First-principles data

[HSE] V_O near the interface of orthorhombic HfO2 with its (100) face on amorphous SiO2, at a depth of 3.0 Å inside the orthorhombic HfO2, measured from interface 1, with 4 Hf nearest neighbours (remark: one site in one model; this method missed its lab check): transition level above valence band of orthorhombic HfO2 (+2/+1) = 4.06 eV, transition level below conduction band of orthorhombic HfO2 (+2/+1) = 1.97 eV, transition level above valence band of amorphous SiO2 (+2/+1) = 4.63 eV, transition level below conduction band of amorphous SiO2 (+2/+1) = 2.84 eV, transition level above valence band of orthorhombic HfO2 (+1/0) = 4.15 eV, transition level below conduction band of orthorhombic HfO2 (+1/0) = 1.88 eV